When iron palladium (#221) is calculated with SevenNet-0 (machine-learned potential) (remark: not the ground state; without LO-TO splitting), the highest phonon wavenumber at q = 0 (without LO–TO splitting) is 164 cm^-1.
We ran DFT-PBEsol on Pt3NiSiGe3 (Pm) and found that its cell parameter a is 5.554 Å, its unit-cell parameter b is 3.614 Å, its c-axis length is 6.031 Å, its calculated density is 12.21 g/cm3, its average nearest-neighbour interatomic distance is 2.419 Å and its interaxial angle β in the conventional cell is 90.21 °.
We ran PET-OMat-S (machine-learned potential) on Y2Sc2GaN5 (R3m) (remark: without LO-TO splitting) and found that its highest phonon wavenumber at q = 0 (without LO–TO splitting) is 609 cm^-1.
When SnSi4Ge5 (R3m) (-1% biaxial strain in the (0001) plane) is calculated with GFN1-xTB (tight binding), the density of electronic states g(E) within roughly 0.2 eV on either side of the Fermi level is 0.079 states/eV per atom.
We ran DFT-r2SCAN on tin selenide (#63) (-0.5% uniaxial strain along [100]) and found that its effective mass of electrons is 0.22 mₑ.
We ran DFT-PBE on CuLiS8Ti4 (#216) (-1% uniaxial strain along [111]) and found that its E(ε) − E(0) is 0.503 meV per atom and its applied uniaxial stress (σ > 0 for tension) is -0.896 GPa.
Experimentally, GaP (F-43m) has a bulk modulus of 88.8 GPa. We ran GFN1-xTB (tight binding) on rock salt gallium phosphide and found that its bulk modulus is 80 GPa.
We ran Stillinger-Weber (force field) on Zn5S3SeTe (R3m) (remark: without LO-TO splitting) and found that its highest phonon wavenumber at q = 0 (without LO–TO splitting) is 448 cm^-1.